crystal; symmetry; case; functional; remark; formation energy [eV/atom]
CrNbF6; P4/mmm; ferromagnetic order; LAK; doubtful: it includes the strain energy of another functional's geometry; -3.16